L10 FePd (spins parallel) was studied in PBEsol, where its unit cell dimension a equals 2.665 Å, its unit-cell parameter c equals 3.709 Å, its ρ_calc equals 10.22 g cm⁻³ and its average nearest-neighbor distance equals 2.644 Å. Experimentally, FePd (L1_0, P4/mmm) has a = 2.73, c = 3.73 Å (small primitive tetragonal cell).